SrYCoO4 (I4mm), (100) surface, 9.2 Å film
functional: r2SCAN+rVV10
average DOS within approximately ±0.2 eV of the Fermi level: 0.215 states/eV per atom

(111)-oriented Cu3Au-type PtCu$_3$ surface, film thickness 10.8 Å
functional: PBEsol
remark: doubtful
average DOS within approximately ±0.2 eV of the Fermi level: 0.429 states/eV per atom

Na$_3$Sn, film with its surfaces parallel to the (100) planes, about 10 Å thick, with cadmium in place of the outermost sodium
functional: r2SCAN+D3(BJ)+SOC
remark: doubtful
average DOS within approximately ±0.2 eV of the Fermi level: 0.310 states/eV per atom

L10 NiCu (P4/mmm), (110) surface, 5.2 Å film
functional: PBE
average DOS within approximately ±0.2 eV of the Fermi level: 1.693 states/eV per atom

(101)-oriented L10 AuAg surface, film thickness 12.0 Å
functional: PBE
average DOS within approximately ±0.2 eV of the Fermi level: 0.291 states/eV per atom

Ti2Ag (I4/mmm), (110) surface, 12.1 Å film
functional: LDA
average DOS within approximately ±0.2 eV of the Fermi level: 1.347 states/eV per atom

rock-salt LuBi (Fm$\bar{3}$m)
functional: PBEsol
average DOS within approximately ±0.2 eV of the Fermi level: 0.148 states/eV per atom
⟨v$_F$⟩: 7.107 10⁵ m/s

K2Au3, (100) film, about 7 Å thick
functional: PBEsol+D3(BJ)
remark: doubtful
average DOS within approximately ±0.2 eV of the Fermi level: 0.351 states/eV per atom

TiNbSi$_4$ (Amm2)
functional: rev-vdW-DF2
average DOS within approximately ±0.2 eV of the Fermi level: 0.413 states/eV per atom

TiSnS$_2$Se$_2$ (P2/m), free-standing 2D crystal, number of layers: 1
functional: optB86b-vdW
average DOS within approximately ±0.2 eV of the Fermi level: 0.221 states/eV per atom

(0001)-oriented χ-WCo$_3$ surface, film thickness 4.1 Å
functional: AM05
average DOS within approximately ±0.2 eV of the Fermi level: 1.153 states/eV per atom
near-E$_F$ spin polarization: -70.72 %
largest local magnetic moment (spin contribution): 0.750 μB

(11$\bar{2}$0)-oriented LaAgCu surface (P$\bar{6}$m2), film thickness 6.9 Å
functional: PBE
average DOS within approximately ±0.2 eV of the Fermi level: 1.008 states/eV per atom